{"formula": "Si dangling bond (backed by two O and one Si) with added SH near the interface of SiO2 on Si(110)", "case": "a-SiO₂ side of interface 1, d = 1.4 Å", "xc": "r²SCAN", "remark": "one site in one model; the site was built around H, so may be tight; a lower structure may be missing; not checked against measurements", "passivation reaction energy (negative if exothermic) exchanging atoms with orthorhombic S8 and H2 molecules (Fermi level at mid-gap of Si) [eV]": -1.67, "passivation reaction energy ΔE_r (products minus reactants, H₂S source, 1/2 H₂ by-product, E_F at mid-gap of Si) [eV]": -1.39}
{"formula": "Si dangling bond (backed by two Ge and one Si) with added SH near the interface of HfO2/SiO2 on Si0.75Ge0.25(001) strained to Si", "case": "in Si₀.₇₅Ge₀.₂₅, 0.6 Å from interface 4 (lower (001) face of Si₀.₇₅Ge₀.₂₅, against SiO₂)", "xc": "HSE", "remark": "one site in one model; the site was built around H, so may be tight; a lower structure may be missing; not checked against measurements", "passivation reaction energy (negative if exothermic) exchanging atoms with orthorhombic S8 and H2 molecules (Fermi level at mid-gap of Si0.75Ge0.25) [eV]": -0.79, "passivation reaction energy (negative if exothermic) from H2S, releasing 1/2 H2 (Fermi level at mid-gap of Si0.75Ge0.25) [eV]": -0.37}
{"formula": "an O vacancy with added SH near the interface of amorphous SiO2 on amorphous InGaZnO4 (model 2)", "case": "0.5 Å into the amorphous InGaZnO4 from interface 1", "xc": "HISS", "remark": "one site in one model; includes a wider rearrangement of the stack; a lower structure may be missing; the passivant doesn't stay bonded at the defect; not checked against measurements", "passivation reaction energy (negative if exothermic) exchanging atoms with orthorhombic S8 and H2 molecules (Fermi level at mid-gap of amorphous InGaZnO4) [eV]": -1.39, "reaction energy of passivation by H₂S with release of 1/2 H₂, Fermi level at midgap of amorphous InGaZnO₄ (negative = exothermic) [eV]": -0.89}